Computed values

V on Cu(110) in pseudomorphic registry; rev-vdW-DF2 (remark: the same calculation in r2SCAN+rVV10 missed its lab check on wetting; a layer relaxed to another structure in this method); layer-resolved formation energy per atom, ML 3, relative to unstrained bulk metal 0.14 eV
monoclinic hafnium(IV) oxide, F-for-O substitution next to the H interstitial, O site, CN = 3 (Hf), d_avg = 2.08 Å, M = 1 μB (q = +1), 0 μB (q = 0), metastable at q = +1; r²SCAN + one-dimensional multiphonon theory with HSE06 coupling (remark: one charge is never the lowest (negative U); one vibration describes it poorly; the host also self-traps holes; such values missed their lab check badly, and real capture can be far faster); direct multiphonon hole capture cross-section at room temperature, charge state 0 1.3e-15 cm²
substitutional F at the O site in a-InGaZnO with In:Ga:Zn = 4:1:1, fourfold oxygen site, In–O bonds of 2.12, 2.15, 2.17 and 2.20 Å before substitution, εF at the CBM, ½F2 and ½O2 as references; HSE06 (relaxed in HSE06) (remark: a learned potential made the glass; not checked against measurements; one site in one model; includes a lasting rearrangement of the glass); E^f (q = -1) 1.07 eV
the reaction SiBr2I* → SiBrI* + Br* on Si-terminated Mo3Si(110); rev-vdW-DF2; Si–Br distance in the transition state, breaking bond 3.25 Å; imaginary frequency of the transition state (magnitude, rigid slab) 74 1/cm; net Bader charge of the adsorbate at the transition state -0.53 e; ZPE correction to Ea,fwd -0.01 eV
SiC [P63mc], 4H polytype, in uniaxial strain normal to (11-20), lateral lattice held; r2SCAN; volumetric strain at a tensile strain of 18% 18.0 %; volumetric strain at a tensile strain of 21% 21.0 %; volumetric strain at a tensile strain of 24% 24.0 %; volumetric strain at a tensile strain of 27% 27.0 %; volumetric strain at a tensile strain of 30% 30.0 %; volumetric strain at a tensile strain of 33% 33.0 %
m-zirconium(IV) oxide, Re-for-Zr substitution, total spin moment of 0 μB in the -3 charge state and 1 μB in the -4 charge state, with a metastable structure in the -3 charge state; HISS (remark: one charge is never the lowest (negative U); a lower electronic state was found; such values missed their lab check); Franck–Condon energy EFC in final charge state -3, from the ground-state geometry of initial charge state -4 1.03 eV; Huang–Rhys factor in charge state -3, starting from the geometry of charge state -4 26; 1D effective phonon energy ħΩ, charge -3, -3/-4 CCD 33 meV; Franck–Condon energy EFC in final charge state -4, from the ground-state geometry of initial charge state -3 1.04 eV; Huang–Rhys factor in charge state -4, starting from the geometry of charge state -3 26; 1D effective phonon energy ħΩ, charge -4, -3/-4 CCD 34 meV
amorphous In-Ga-Zn oxide (In:Ga:Zn = 1:1:2), Zn atom (neighbours O at 1.92, 1.93 and 1.96 Å; H at 1.70 Å; nearest metal Zn at 2.79 Å; 1.7 Å from the defect) at an O vacancy holding two H (charge +1; as two H on metals; the missing O was bonded to 1 Ga and 2 Zn; nearest metals Ga at 1.9 Å, Zn at 2.0 Å, Zn at 2.2 Å, Zn at 3.2 Å and Ga at 3.3 Å); LAK on r²SCAN geometries (remark: a learned potential made the glass; the structure isn't a minimum in HSE06; this form is never the stable one in HSE06); s-projected atomic spin population (PAW sphere) -0.001 electrons; p-orbital spin population in the atom's PAW sphere 0.026 electrons; d-orbital spin population in the atom's PAW sphere 0.056 electrons
C vacancy close to the SiO2/4H-SiC interface, SiO2 covering both polar faces of the 4H-SiC, in 4H-SiC, 3.1 Å from interface 2 on the C face (000-1) facing SiO2, bonded to 4 Si; HSE06 (remark: one site in one model; the carrier is trapped on other atoms nearby; this method missed its lab check); Fermi level above the 4H-SiC VBM at which charge states +1 and 0 have equal formation energy 1.54 eV; +1/0 defect level measured down from the conduction-band bottom of 4H-SiC 1.60 eV; (+1/0) charge transition level above the VBM of amorphous SiO2 3.93 eV; (+1/0) charge transition level below the CBM of amorphous SiO2 3.54 eV; Fermi level above the 4H-SiC VBM at which charge states 0 and -1 have equal formation energy 2.56 eV; 0/-1 defect level measured down from the conduction-band bottom of 4H-SiC 0.58 eV
amorphous InGaZnO4 of low density (5.24 g/cm³), O atom (bonded to 2 In, 1 Ga and 1 Zn; 2.90 Å from the defect) at an O vacancy holding two H (charge 0; as two H on metals; the missing O was bonded to 2 Ga and 2 Zn; nearest metals Ga at 1.8 Å, Zn at 2.1 Å, Ga at 2.7 Å, Zn at 2.7 Å and Zn at 3.6 Å); r2SCAN (remark: such values missed their lab check; a learned potential made the glass; includes a lasting rearrangement of the glass); oxygen-17 quadrupolar coupling C_Q -2.40 MHz; η (EFG) 0.69
La2InGe2 [P4/mbm], at the r2SCAN equilibrium geometry; PBEsol; specific Sharvin conductance, (001) plane 0.407 ×10¹⁵ S/m²; specific Sharvin conductance, (100) plane 0.266 ×10¹⁵ S/m²; specific Sharvin conductance, (110) plane 0.261 ×10¹⁵ S/m²; specific Sharvin conductance, (101) plane 0.390 ×10¹⁵ S/m²; specific Sharvin conductance, (111) plane 0.372 ×10¹⁵ S/m²
bare Cu(111), ordered monolayer of the thiol C11H25NS (R-SH → RS* + ½ H2, R = 11-aminoundecyl), 5.21 molecules per nm², 2 per cell; r²SCAN+rVV10 on rev-vdW-DF2 geometries (remark: this kind of calculation missed its lab check; without the metal adatoms that real thiolates bind; such changes were mostly too negative); ΔΦ -1.08 eV
titanium(III) nitride [Fm-3m], one I atom captured by the Ti monovacancy; r2SCAN (remark: not checked against measurements; the small cell strains the interstitial, raising its energy); log10 of the vacancy concentration per host atom required to trap 50% of the I at 100 °C -65.1; log10 of the vacancy concentration per host atom required to trap 50% of the I at 400 °C -36.2; log10 of the vacancy concentration per host atom required to trap 50% of the I at 800 °C -22.8
the reaction SiHCH3* → SiCH3* + H* on Si-terminated ZrSi2(021) (axes c < a < b); RPBE//rev-vdW-DF2; ETS − EIS, with the adsorbed reactant as initial state 0.27 eV
alpha-quartz SiO2 [P3221], Zr on Si's site next to a vacancy of O, charge +2; r2SCAN (remark: such values missed their lab check; an unsure alignment); initial-state O 1s BE shift vs. pristine bulk (one atom, 3.1 Å from defect center) 1.76 eV; initial-state Si 2p BE shift vs. pristine bulk (one atom, 3.5 Å from defect center) 1.25 eV; initial-state Si 2p BE shift vs. pristine bulk (one atom, 3.9 Å from defect center) 1.29 eV; initial-state Si 2p BE shift vs. pristine bulk (one atom, 4.3 Å from defect center) 1.35 eV; initial-state O 1s BE shift vs. pristine bulk (one atom, 4.6 Å from defect center) 2.22 eV; initial-state Si 2p BE shift vs. pristine bulk (one atom, 4.6 Å from defect center) 1.23 eV
the gas-phase dissociative ionization e⁻ + GeHF2Cl → GeHF2⁺ + Cl + 2 e⁻; PBE0-D3(BJ)//ωB97X-D3(BJ) (remark: not checked against measurements); 0 K thermochemical threshold energy 13.08 eV
bare Ru(0001) surface, C atom (bonded to 3 H and C; one of 3 alike) of intact adsorbed tBuNH2, 0.99 nm⁻² coverage; RPBE ΔSCF on r²SCAN+rVV10 geometries (remark: its lab check passed, but had no case like this); carbon 1s electron binding energy below the Fermi level after calibration against a single experimental peak 284.64 eV
a-Si3N4 with an areal density of 4.3 per nm² for NH2 and 4.3 per nm² for NH, tricarbonyl(trimethylenemethane)ruthenium adsorbed on a full inhibitor layer of dichlorodimethylsilane (bound by SiMe2Cl2 + H* → SiC2H6Cl* + HCl; 2.6 per nm²), 1.16 nm² supercell; transition-state theory on r²SCAN+rVV10 (remark: not checked against measurements; one patch of a glass that a learned potential made; the slab has a lower form; with estimated vibrations); log10 of the molecular desorption rate constant in s⁻¹ at 150 °C 12.4
cobalt monosilicide [P2_13], freestanding (100) thin film (t = 0.88 nm), 16-atomic-layer slab, Co/Si termination on both sides, each cleaved 0.87 Å above the next Co/Si layer, in-plane current along the more conductive <100> direction at 300 K; PBEsol + non-self-consistent spin-orbit coupling on rescaled r²SCAN geometries (remark: not checked against measurements; functionals differ widely on its moments); width-normalised Sharvin conductance GSh/W 4.65 G₀/nm; ballistic conductance normalised to cross-sectional area 0.411 ×10¹⁵ S/m²; ballistic conductance per unit area normalised by its bulk value 5.53; σ/σ_bulk (same constant τ) 4.64
bare Mo(110), O atom (in C6H5CoO; bonded to C, and to 2 Mo of the surface) of the adsorbed product of the step CoCp(CO)2 → Co(C5H5)(CO)* + CO*, coverage 0.89 per nm²; RPBE ΔSCF on r²SCAN+rVV10 geometries (remark: not checked against measurements; the product may have lower forms); core-level O 1s binding-energy shift (relative to O bonded to C in gaseous CoCp(CO)2, after adding the adsorbate-free surface's work function) -3.22 eV
zinc-blende AlP [F-43m], B on P's site, charge -2, no free-carrier scattering, 1e20 defects/cm³; PBEsol (partly with r²SCAN force constants) + T-matrix and Boltzmann transport (remark: the same calculation in r2SCAN missed its lab check on dopants that give free carriers; the defect's scattering is probably a little low); average rate of phonon scattering by defects at 1 THz 0.040 ns⁻¹; average rate of phonon scattering by defects at 1.5 THz 0.23 ns⁻¹; average rate of phonon scattering by defects at 2 THz 0.71 ns⁻¹; average rate of phonon scattering by defects at 3 THz 4.9 ns⁻¹; average rate of phonon scattering by defects at 4 THz 32 ns⁻¹; average rate of phonon scattering by defects at 6 THz 72 ns⁻¹
(110) ZnF2 surface, reaction Zn(CO)* + CO(g) → Zn(CO)2* at a top Zn atom (originally bonded to 5 F), 1.65 nm² surface cell; rev-vdW-DF2//r²SCAN+rVV10 (remark: not checked against measurements; a state may be metastable); energy change on ligand uptake 0.75 eV
Cl–As pair (neutral atoms, isolated), lowest-energy electronic solution found, vs. two non-interacting atoms; scalar-relativistic Hartree-Fock (remark: not checked against measurements); energy relative to the separated atoms at R = 1.8 Å 0.183 eV; energy relative to the separated atoms at R = 2 Å -1.416 eV
the gas-phase oxidative addition Ru(Me-amd)2(CO) + SiH4 → RuH(Me-amd)2(SiH3)(CO), Me-amd: N,N'-dimethylacetamidinate; ωB97X-D3(BJ); Hirshfeld charge of Ru in the first reactant 0.47 e; length of the reacting Si–H bond in the second reactant 1.48 Å; Mayer bond order of the reacting Si-H bond in the second reactant 0.96; Hirshfeld partial charge on the Si atom of the second reactant 0.29 e
Pb2ZrTiO6 [R3m], interstitial Mo; r2SCAN (remark: the spin is unsure; a lower state may be missing; this charge state isn't settled); μ_Mo in the PAW sphere at defect charge state q = -1 0.97 μB
gaseous MoCl5(NH2)⁻, doublet, anion of: amidopentachloromolybdenum; ωB97X-D3(BJ); maximum Hirshfeld spin population ρs(Cl) 0.08; spin population of the amido fragment from Hirshfeld analysis -0.03
palladium [Fm-3m], interstitial O diffusion, highest-energy TS for 3D migration, O neighbors: 3 Pd; r2SCAN (remark: run without spin, though r2SCAN would give the crystal moments); minimum O-Pd distance 1.94 Å; distance between the O atom and the closest Pd site of the perfect lattice 1.64 Å; O hop length 1.69 Å
Ne–Na pair (neutral atoms, isolated), lowest-energy electronic solution found, vs. two non-interacting atoms; scalar-relativistic MP2 (remark: not checked against measurements); energy relative to the separated atoms at R = 0.35 Å 788.3 eV; energy relative to the separated atoms at R = 0.4 Å 554.7 eV; energy relative to the separated atoms at R = 0.45 Å 400.3 eV; energy relative to the separated atoms at R = 0.5 Å 296.4 eV; energy relative to the separated atoms at R = 0.6 Å 175.8 eV; energy relative to the separated atoms at R = 0.7 Å 116.7 eV
a (110) superlattice of perovskite SrTiO3 and CaHfO3, 1 and 1 cation planes in turn, stress-free, space group Ccc2; PBEsol (remark: not checked against measurements); frequency of the lowest optical mode at Γ in the 40-atom cell without LO-TO splitting 68 1/cm; maximum optical phonon frequency at Γ (40-atom cell, LO–TO splitting neglected) 807 1/cm
zinc-blende Ge0.5Si0.5, Bi-for-Si substitution; DD-RSH-CAM + a hydrogenic model with r²SCAN's band mass (remark: spin-orbit coupling matters here, and is left out; this method missed its lab check); trap level Et − Ev (1+/0) 0.99 eV; trap depth Ec − Et (1+/0) 0.02 eV
a 2-atom Ru cluster on bare α-Al2O3(0001), lowest form found, unreacted with the surface; HSE06+D3(BJ)//r²SCAN+rVV10 (remark: the same calculation in r2SCAN+rVV10 missed its lab check; the flat form isn't level); Eb/n relative to isolated adatoms (positive = attractive) 0.95 eV; energy to remove one atom from the cluster as an isolated adatom 1.90 eV; Eb = (E_slab + n E_atom − E_cluster/slab)/n 2.60 eV
the reaction Ti(N(CH3)2)2(Cp)* → Ti(N(CH3)2)2* + (Cp)* on Si-terminated C54-TiSi2(111); harmonic transition-state theory on r²SCAN+rVV10//rev-vdW-DF2 (remark: the same calculation in rev-vdW-DF2 missed its lab check on barriers; the barrier may be too low, as DFT didn't follow the whole path; DFT didn't follow the whole path); decadic logarithm of the forward rate coefficient in s⁻¹ at 200 °C -0.3; decadic logarithm of the forward rate coefficient in s⁻¹ at 300 °C 2.2; decadic logarithm of the forward rate coefficient in s⁻¹ at 400 °C 4.0
ZrSe2 bilayer with antiparallel layers shifting laterally from AbC AcB to AbC BaC stacking order, under +2% biaxial strain, stacking listed bottom to top, anions in uppercase; r²SCAN+rVV10 (remark: not checked against measurements); a (fixed at the monolayer value for the given strain) 3.867 Å; shift in the vacuum electrostatic potential step, Δ(V_above − V_below) -96.3 mV; half the magnitude of the change in 2D out-of-plane polarization on switching 0.426 pC/m; energy per unit area required to separate the layers 15.74 meV/Å^2; sliding activation barrier Ea 13.54 meV per unit cell; E_barrier/A for interlayer sliding 1.046 meV/Å^2